1. the aqueous cleavage of the Si-H bond of SiH(SiH3)2-H (a cluster model of silicon) by OH⁻, 2 further explicit waters, etchant at 1 mol/L, associative path: ωB97M-V/SMD//B3LYP-D4 (remark: this method missed its lab check) Gibbs free energy of the reactant complex relative to the separated reactants at 25 °C 30.7 kJ/mol, G(TS1) − G(separated reactants) for Si–O formation at 25 °C 36.4 kJ/mol, Gibbs free energy of the first intermediate (adduct) relative to the separated reactants at 25 °C 21.8 kJ/mol, free energy of intermediate 2, with the bond cleaved and a new group on the centre, relative to the isolated reactants at 25 °C 47.1 kJ/mol, Gibbs energy ΔG of the post-reactive complex relative to the reactants at infinite separation (25 °C) -61.3 kJ/mol
2. C in place of one Ta atom 0.6 Å below the N-terminated ε-TaN(10-11) surface, C relaxes off the site: rev-vdW-DF2 (remark: this method missed its lab check on pure metals; reference state: metastable, as a structure with a displaced host atom lies over 1 eV lower) impurity segregation energy, E(this site) − E(same site type 3.7 Å deep) -4.72 eV
3. trigonal yttrium oxide fluoride, Ru on the Y site: DFT-HSE06 dNN(Ru–O) at q = -3 2.09 angstrom, Ru dopant offset from the lattice site at q = -3 1.25 angstrom
4. reaction Al(CH3CH(CH2)CH3)(N(CH3)2)* → Al(CH3CH(CH2)CH3)* + N(CH3)2* on Al-terminated Al3Ta(110): harmonic transition-state theory on r2SCAN+rVV10//rev-vdW-DF2 (remark: the same calculation in rev-vdW-DF2 missed its lab check on barriers) log₁₀ of the forward rate constant kf (s⁻¹) at 200 °C 2.1, log₁₀ of the forward rate constant kf (s⁻¹) at 300 °C 4.1, log₁₀ of the forward rate constant kf (s⁻¹) at 400 °C 5.5, log10 of the site-normalized backward rate constant in s⁻¹ at unit coverages, 300 °C 9.0
5. cobalt disilicide [Fm3̄m], O atoms randomly occupying interstitial sites, 2.9 per 100 lattice sites: DFT-PBEsol shortest O–O distance 2.54 angstrom, shortest O–Co distance 1.90 angstrom, shortest O–Si distance 1.67 angstrom, shortest Co–Co distance 3.60 angstrom, shortest Co–Si distance 2.13 angstrom, shortest Si–Si distance 2.43 angstrom
6. amorphous In-Zn-O with In:Zn = 1:1, O atom (bonded to 4 In at 2.10 to 2.22 Å), defect-free, quenched sample 1: HSE06 on r2SCAN geometries (remark: such values missed their lab check; a learned potential made the glass) ¹⁷O C_Q -1.80 MHz
7. pristine surface of amorphous InGaZnO₄, surface Zn atom (bonded to 3 O, and to C and Zn of the adsorbate; 1.5 Å below the adsorbate-free surface's top heavy atom) beside intact adsorbed ZnMe2, coverage 0.86 per nm²: HSE06 ΔSCF on r2SCAN+rVV10 geometries (remark: its lab check passed, but had no case like this; one small patch, and a learned potential made the glass; its calibration, in a metal, may not carry over; at best metastable, as a reacted form is lower) Zn 2p3/2 BE (vs. E_vac of the adsorbate-free surface, one-point calibration to experiment) 1027.61 eV
8. CH₃C adlayer on the Si-terminated MoSi₂(112) surface (tetragonal phase), 1.24 nm² cell: RPBE//rev-vdW-DF2 (remark: not checked against measurements) E_f per adsorbate at 0.8 nm⁻² (average, referenced to CH₄(g) and H₂(g)) 2.04 eV, E_f per adsorbate at 2.4 nm⁻² (average, referenced to CH₄(g) and H₂(g)) 2.02 eV, E_f per adsorbate at 9.7 nm⁻² (average, referenced to CH₄(g) and H₂(g)) 3.22 eV
9. vacuum-separated ZrO₂ (011) slab containing 5 cation planes and constructed from the nonpolar orthorhombic structure (space group Pbcn), indexed on a 5.0 × 5.6 × 5.2 Å cell, bare: r2SCAN+rVV10 (remark: not checked against measurements; the Pbcn crystal isn't quite a minimum; it may have no barrier to the lower form; only metastable) cation interlayer distance d_1,2, counted from the surface and averaged over the two sides of the slab 1.772 angstrom, cation interlayer distance d_2,3, counted from the surface and averaged over the two sides of the slab 1.938 angstrom
10. wurtzite ZnO [P63mc], Al on Zn's site next to N on O's site, charge 0, Cs symmetry, local vibrational mode: the 7th highest of 9, in a phonon gap: DFT-r2SCAN (remark: its lab check passed, but had no case like this) harm. freq. 338 cm⁻¹, ν̃_harm (¹⁴N → ¹⁵N at the defect's N) 337 cm⁻¹
11. gas-phase reaction CuCp(CO) → CuCp + CO: CCSD(T)//PBE0-D3(BJ) bond dissociation energy at 298 K (as an enthalpy) 204.0 kJ/mol
12. NH2 adsorbed on Si(111), with one H on each top Si atom, coverage 0.87 per nm², reacted: NH3 (with H from the surface, on Si): rev-vdW-DF2//r2SCAN+rVV10 (remark: not checked against measurements; electrons probably enter the slab's conduction band, so it's sensitive to the cell and method; other products may be lower) reactive adsorption energy from the gas (negative if exothermic) -1.91 eV
13. the aqueous oxidation of the Si-Si bond of Si(SiH3)2(OH)-SiH3 (a cluster model of silicon) by H2SO5, 3 further explicit waters, etchant at 1 mol/L, its parts already together, multistep oxidation: ωB97M-V/SMD//B3LYP-D4 (remark: this method missed its lab check; the change with temperature is unreliable) maximum Gibbs energy rise from the reactants or any minimum to a later transition state at 80 °C 102.8 kJ/mol, log10 of the pseudo-first-order Eyring rate constant per bond in s⁻¹ at 80 °C and 1 mol/L preassociated etchant -2.3, maximum Gibbs energy rise from the reactants or any minimum to a later transition state at 130 °C 112.3 kJ/mol, log10 of the pseudo-first-order Eyring rate constant per bond in s⁻¹ at 130 °C and 1 mol/L preassociated etchant -1.6
14. surface reaction cyclo[CCH₂CH(O)CHCHCH](ads) → cyclo[CCHCH(O)CHCHCH](ads) + H(ads) on Mo(110): harmonic transition-state theory on optB88-vdW//rev-vdW-DF2 (remark: the same calculation in rev-vdW-DF2 missed its lab check on barriers) log₁₀ of the forward rate constant kf (s⁻¹) at 200 °C 8.8, log₁₀ of the forward rate constant kf (s⁻¹) at 300 °C 9.6, log₁₀ of the forward rate constant kf (s⁻¹) at 400 °C 10.2, log10 of the site-normalized backward rate constant in s⁻¹ at unit coverages, 300 °C 6.2
15. planar-constrained hexagonal h-Al₀.₇₅Sc₀.₂₅N with 16.7% of the cations replaced by Ga, stress-free, one quasi-random Al28Sc12Ga8N48 cell: r2SCAN+rVV10 CN_eff(Al) 4.5, average length of bonds to Al 1.968 angstrom, CN_eff(Ga) 4.4, average length of bonds to Ga 2.001 angstrom, CN_eff(Sc) 4.9, average length of bonds to Sc 2.108 angstrom
16. interstitial O₂ in amorphous In-Ga-O (In:Ga = 1:2), at a site beside a void where it rests at charge 0 as a triplet O2 molecule, with O bonded to no metal, and O bonded to no metal, Fermi level at the conduction band minimum, against O2 gas: DD-PBE0 (remark: a learned potential made the glass; not checked against measurements, and a related check on crystals missed; without dispersion; one site in one model) energy of formation for charge state 0 1.92 eV, energy of formation for charge state -1 0.00 eV, energy of formation for charge state -2 -1.04 eV